DFT results

With GGA-PBEsol, we obtain for rhombohedral ZnCo$_{3}$ [R$\bar{3}$m] a single-crystal elastic constant C12 of 156.1 GPa, a single-crystal elastic constant C13 of 104.3 GPa, a single-crystal elastic constant C33 of 355.8 GPa, a single-crystal elastic constant C44 of 72.12 GPa, a largest atomic spin magnetic moment of 1.629 Bohr magnetons and an isotropic Poisson ratio (VRH) of 0.322.

Calculations on the (110) surface of AuBi [Fm-3m] (14.4 Å film) with GGA-PBEsol yield an E$_{surf}$ of 0.63 J/m2.